Calculated properties

Formula, System, Theory, Remark, Result
the transition state for diffusion of B into the Ni/Si-terminated NiSi(111) surface, "axes b < a < c, 1.3 B atoms/nm², between its most stable site on the surface and that up to 2.15 Å deep", rev-vdW-DF2, -, largest atomic displacement in the host lattice 0.40 Å; deformation energy E_def of the host lattice 0.76 eV
atomic N on the Si-terminated tetragonal WSi2(112) surface, "1.2 N atoms/nm², most stable site", rev-vdW-DF2, -, largest atomic displacement in the host lattice 0.23 Å; deformation energy E_def of the host lattice 0.29 eV
transition state for diffusion of O into the Al-terminated γ-TiAl(110) surface, "indices of the four-atom cell, the most weakly bound atom of an adsorbed layer of 4.4 O atoms/nm² (3 per cell), with the others left on the surface, between its most stable site on the surface and that up to 2.15 Å deep", rev-vdW-DF2, -, maximum displacement d_max of any host atom in response to all O in the supercell 0.63 Å; elastic energy stored in the cell's host lattice by all its oxygen atoms 1.38 eV
interstitial H in the Cu(111) subsurface, "2.0 H atoms/nm², most stable site up to 2.15 Å deep", rev-vdW-DF2, -, largest atomic displacement in the host lattice 0.08 Å; deformation energy E_def of the host lattice 0.09 eV
O at a subsurface interstitial site of Si-terminated Mo3Si(110), "the most weakly bound atom of an adsorbed layer of 4.4 O atoms/nm² (3 per cell), with the others left on the surface, most stable site up to 2.15 Å deep", rev-vdW-DF2, a host atom moved far off its site, maximum displacement d_max of any host atom in response to all O in the supercell 1.31 Å; elastic energy stored in the cell's host lattice by all its oxygen atoms 2.92 eV
atomic H on the stepped Ir(211) surface, "1.4 H atoms/nm², most stable site", rev-vdW-DF2, -, largest atomic displacement in the host lattice 0.02 Å; deformation energy E_def of the host lattice 0.01 eV
Al-terminated θ-CuAl2(001) with subsurface interstitial O, "1.4 O atoms/nm², most stable site 2.15 to 5 Å deep", rev-vdW-DF2, -, largest atomic displacement in the host lattice 0.22 Å; deformation energy E_def of the host lattice 0.28 eV
F adsorbed on Si-terminated CoSi2(111), "the most weakly bound atom of an adsorbed layer of 4.0 F atoms/nm² (2 per cell), with the others left on the surface, most stable site", rev-vdW-DF2, -, maximum displacement d_max of any host atom in response to all F in the supercell 0.14 Å; elastic energy stored in the cell's host lattice by all its fluorine atoms 0.26 eV
N at a subsurface interstitial site of Si-terminated NiSi2(111), "2.0 N atoms/nm², most stable site 2.58 to 5.16 Å deep", rev-vdW-DF2, "a whole plane shifted sideways, so it may depend on the slab's size", largest atomic displacement in the host lattice 0.58 Å; deformation energy E_def of the host lattice 1.67 eV
the transition state for diffusion of H into the Ru(0001) surface, "the most weakly bound atom of an adsorbed layer of 10.5 H atoms/nm² (6 per cell), with the others left on the surface, between its most stable site on the surface and that up to 2.15 Å deep", rev-vdW-DF2, the saddle leads to a state with another adatom moved, maximum displacement d_max of any host atom in response to all H in the supercell 0.12 Å; elastic energy stored in the cell's host lattice by all its hydrogen atoms 0.29 eV
C* on Al/Sc-terminated Al3Sc(111), "1.1 C atoms/nm², most stable site", rev-vdW-DF2, -, largest atomic displacement in the host lattice 0.30 Å; deformation energy E_def of the host lattice 0.34 eV
the transition state for diffusion of N into the Rh(100) surface, "1.7 N atoms/nm², between its most stable site up to 2.15 Å deep and that 2.15 to 4.3 Å deep", rev-vdW-DF2, -, largest atomic displacement in the host lattice 0.31 Å; deformation energy E_def of the host lattice 1.35 eV